DFT results

With optB88-vdW, we obtain for TaWS4 in No. 187 ((0001) in-plane biaxial strain of +0.5%) a mean density of states in a window of roughly ±0.2 eV centred on EF of 0.405 states/eV per atom, an elastic strain energy of 0.770 meV atom⁻¹ and a mean in-plane stress (negative in compression) of 1.325 GPa.
Calculations on rocksalt tin arsenide (+2.4% [110]/[001] shear strain) with LDA (VWN) (remark: doubtful) yield a mean density of states in a window of roughly ±0.2 eV centred on EF of 0.333 states/eV per atom.
Calculations on nickel in No. 225 with DFT-LDA yield a mean density of states in a window of roughly ±0.2 eV centred on EF of 1.600 states/eV per atom, an average electron speed at the Fermi level of 2.968 10⁵ m/s, a spin polarisation near the Fermi level of -79.55 %, a Hill-averaged shear modulus GH of 114.7 GPa, an E_VRH of 299.9 GPa and an elastic constant C11 of 354.3 GPa. Experiment gives Ni (Fm-3m) a shear modulus of 76 GPa (typical value), a Young's modulus of 200 GPa (fcc, 298 K) and a C11 of 247 GPa (cubic, single crystal, 298 K).
Calculations on AgCu2Sn in No. 225 (+4.5% biaxial (111) strain at constant perpendicular cell length) with DFT (PBE) yield a mean density of states in a window of roughly ±0.2 eV centred on EF of 0.251 states/eV per atom, an average electron speed at the Fermi level of 10.45 10⁵ m/s, an elastic strain energy of 38.24 meV atom⁻¹ and a mean in-plane stress (negative in compression) of 7.499 GPa.
Calculations on ThHg2 in No. 194 with r2SCAN meta-GGA yield a mean density of states in a window of roughly ±0.2 eV centred on EF of 0.298 states/eV per atom.
With AM05, we obtain for Mn5FeSn2 in Amm2 a mean density of states in a window of roughly ±0.2 eV centred on EF of 0.880 states/eV per atom, a spin polarisation near the Fermi level of 27.43 % and a max. atomic spin moment ms of 1.719 Bohr magnetons.
With DFT (PBE), we obtain for CoNi2Ge6 in P-3m1 a mean density of states in a window of roughly ±0.2 eV centred on EF of 0.376 states/eV per atom.
Calculations on PbSiGe2 in No. 160 ((11-20) in-plane biaxial strain of -1%) with DFT (PBEsol) yield a mean density of states in a window of roughly ±0.2 eV centred on EF of 0.137 states/eV per atom.
With rSCAN, we obtain for ZrMoS4 in No. 187 (+0.8% uniaxial strain parallel to [0001]) (remark: doubtful) a mean density of states in a window of roughly ±0.2 eV centred on EF of 0.137 states/eV per atom.
With DFT (PBEsol), we obtain for InTlBi2 in P3m1 (at 6 GPa) a mean density of states in a window of roughly ±0.2 eV centred on EF of 0.095 states/eV per atom.
With DFT (PBE), we obtain for LuPdIn in P-62m (+2% biaxial strain in the (0001) plane) a mean density of states in a window of roughly ±0.2 eV centred on EF of 0.644 states/eV per atom.
Calculations on AlB2-type YB2 in P6/mmm with DFT-LDA yield a mean density of states in a window of roughly ±0.2 eV centred on EF of 0.327 states/eV per atom and an average electron speed at the Fermi level of 6.052 10⁵ m/s.
With WC, we obtain for BaNiSTe in Pmm2 a mean density of states in a window of roughly ±0.2 eV centred on EF of 0.631 states/eV per atom.
Calculations on SrSnNbTiO6 in No. 216 (at p = 2.5 GPa) with DFT (PBE) yield a mean density of states in a window of roughly ±0.2 eV centred on EF of 0.263 states/eV per atom.
Calculations on IrCuAl2 in P4/mmm (-3% biaxial strain in the (100) plane) with DFT-LDA yield a mean density of states in a window of roughly ±0.2 eV centred on EF of 0.342 states/eV per atom.
Calculations on Ta3VC2N2 in No. 156 with r2SCAN meta-GGA yield a mean density of states in a window of roughly ±0.2 eV centred on EF of 0.562 states/eV per atom.
Calculations on C15 YIr2 in Fd-3m with rSCAN yield a mean density of states in a window of roughly ±0.2 eV centred on EF of 0.556 states/eV per atom.
With rev-vdW-DF2, we obtain for HfTiNb2Si4 in No. 6 ((100) in-plane biaxial strain of -1.5%) a mean density of states in a window of roughly ±0.2 eV centred on EF of 0.471 states/eV per atom.
With PW91, we obtain for Cd3B2Ge3C2 in No. 187 a mean density of states in a window of roughly ±0.2 eV centred on EF of 0.339 states/eV per atom.
With DFT-LDA, we obtain for MnFePd3Pt3 in No. 10 (with the lattice vectors of MnFePd3Ni3) a mean density of states in a window of roughly ±0.2 eV centred on EF of 0.910 states/eV per atom, a spin polarisation near the Fermi level of -6.96 % and a max. atomic spin moment ms of 3.365 Bohr magnetons.
With DFT (PBEsol), we obtain for L10 NiFe in No. 123 a mean density of states in a window of roughly ±0.2 eV centred on EF of 0.645 states/eV per atom, an average electron speed at the Fermi level of 4.502 10⁵ m/s, a spin polarisation near the Fermi level of -47.13 % and a max. atomic spin moment ms of 2.641 Bohr magnetons. Experiment gives Fe0.5Ni0.5 (alloy, Fm-3m) an ordered moment of 2.6 μB (for Fe, neutron diffraction and magnetometry).
Calculations on RuCoNiSi6 in No. 107 (at p = 6 GPa) with DFT-LDA yield a mean density of states in a window of roughly ±0.2 eV centred on EF of 0.346 states/eV per atom.
Calculations on BaNi2GeSn in No. 107 (+3% uniaxial strain parallel to [110]) with DFT (PBE) yield a mean density of states in a window of roughly ±0.2 eV centred on EF of 0.662 states/eV per atom, an elastic strain energy of 1.602 meV atom⁻¹ and a tension-positive uniaxial stress of 0.723 GPa.
With WC, we obtain for a sheet of ReSTe (on the lattice of NbSTe) a mean density of states in a window of roughly ±0.2 eV centred on EF of 0.903 states/eV per atom.